DFT results

r2SCAN+rVV10 run on carbon ditelluride (space group No. 136), under 2 GPa pressure (remark: without LO-TO splitting) finished: ω_max(Γ) = 1116 cm⁻¹
PET-MAD-S 1.6 (machine-learned potential) run on Pd5Cu4 (space group No. 139) (remark: without LO-TO splitting) finished: ω_max(Γ) = 217 cm⁻¹
PET-OMat-S (machine-learned potential) run on HfPd8 (space group I4/mmm) (remark: without LO-TO splitting) finished: ω_max(Γ) = 192 cm⁻¹
PBEsol run on EuPt4Ag (space group No. 216) (remark: not the ground state; without LO-TO splitting) finished: ω_max(Γ) = 246 cm⁻¹
SevenNet-l3i5 (machine-learned potential) run on HgPb3S3Se (space group R3m) (remark: without LO-TO splitting) finished: ω_max(Γ) = 224 cm⁻¹
MACE-MPA-0 (machine-learned potential) run on Fe5Pt3 (space group No. 119) (remark: without LO-TO splitting) finished: ω_max(Γ) = 214 cm⁻¹
HSE06+D3(BJ) run on C50H60N4S2 (space group P-1), at 2 GPa (remark: doubtful: the cell isn't fully relaxed; without LO-TO splitting) finished: ω_max(Γ) = 3250 cm⁻¹
PET-OMat-S (machine-learned potential) run on CrVF6 (space group No. 148) (remark: without LO-TO splitting) finished: ω_max(Γ) = 589 cm⁻¹
PET-OMat-S (machine-learned potential) run on SrMg2InGe (space group No. 107) (remark: without LO-TO splitting) finished: ω_max(Γ) = 239 cm⁻¹
LDA run on CrFe5Al2 (space group No. 139) (remark: without LO-TO splitting) finished: ω_max(Γ) = 414 cm⁻¹
PBEsol run on tungsten triselenide (space group No. 127) (remark: without LO-TO splitting) finished: ω_max(Γ) = 345 cm⁻¹
PET-OMat-S (machine-learned potential) run on VNb (space group No. 25) (remark: without LO-TO splitting) finished: ω_max(Γ) = 242 cm⁻¹
HSE06+D3(BJ) run on C16H4F6P2O2 (space group No. 2) (remark: without LO-TO splitting) finished: ω_max(Γ) = 3254 cm⁻¹
r2SCAN run on RbLiPtF6 (space group No. 149) (remark: without LO-TO splitting) finished: ω_max(Γ) = 592 cm⁻¹
PET-OMat-S (machine-learned potential) run on Fe2Pd5Ni2Si (space group P4/mmm) (remark: without LO-TO splitting) finished: ω_max(Γ) = 317 cm⁻¹
r2SCAN+D3(BJ) run on C10H10Cl4N2Pt (space group No. 12) (remark: without LO-TO splitting) finished: ω_max(Γ) = 3251 cm⁻¹
HSE06+D3(BJ) run on C3H5N5 (space group No. 14), under 4 GPa pressure (remark: without LO-TO splitting) finished: ω_max(Γ) = 3283 cm⁻¹
PBEsol run on Ag3Cd2SbO6 (space group No. 12) (remark: without LO-TO splitting) finished: ω_max(Γ) = 640 cm⁻¹
PBEsol run on Rb2PuCl6 (space group No. 164) (remark: without LO-TO splitting) finished: ω_max(Γ) = 295 cm⁻¹
PET-OMat-S (machine-learned potential) run on BaV2O5 (space group No. 12) (remark: without LO-TO splitting) finished: ω_max(Γ) = 883 cm⁻¹
r2SCAN run on Au3NO3Se (space group No. 161) (remark: without LO-TO splitting) finished: ω_max(Γ) = 796 cm⁻¹
PBEsol run on In2Al2PSb3 (space group No. 115) (remark: without LO-TO splitting) finished: ω_max(Γ) = 332 cm⁻¹
PET-MAD-S 1.6+D3(BJ) (machine-learned potential) run on BaLuLiTe3 (space group No. 11) (remark: without LO-TO splitting) finished: ω_max(Γ) = 357 cm⁻¹
MACE-MPA-0 (machine-learned potential) run on Sn2CoN2 (space group No. 139) (remark: doubtful: it relaxed to a cell whose proportions differ from the given one's by over 8%; without LO-TO splitting) finished: ω_max(Γ) = 482 cm⁻¹
PET-OMAD-S (machine-learned potential) run on Ag3Al4 (space group No. 166) (remark: without LO-TO splitting) finished: ω_max(Γ) = 340 cm⁻¹
HSE06+D3(BJ) run on C6H2F4O2 (space group No. 14), (010) plane strained biaxially by +3%, remaining dimensions unchanged (remark: without LO-TO splitting) finished: ω_max(Γ) = 3583 cm⁻¹
PET-OMAD-S (machine-learned potential) run on Al5P2AsSb2 (space group No. 44) (remark: without LO-TO splitting) finished: ω_max(Γ) = 407 cm⁻¹
PET-OMat-S (machine-learned potential) run on TaCu2In (space group No. 123) (remark: without LO-TO splitting) finished: ω_max(Γ) = 186 cm⁻¹
MACE-MPA-0 (machine-learned potential) run on HfTiW2Si4 (space group No. 47) (remark: without LO-TO splitting) finished: ω_max(Γ) = 367 cm⁻¹
r2SCAN run on Tl2BaCd2Se4 (space group No. 12) (remark: without LO-TO splitting) finished: ω_max(Γ) = 186 cm⁻¹
PET-MAD-S 1.6 (machine-learned potential) run on Rb2Si3Te5 (space group No. 12) (remark: without LO-TO splitting) finished: ω_max(Γ) = 324 cm⁻¹
MACE-MPA-0 (machine-learned potential) run on FeCo3Ni3 (space group No. 160) (remark: without LO-TO splitting) finished: ω_max(Γ) = 260 cm⁻¹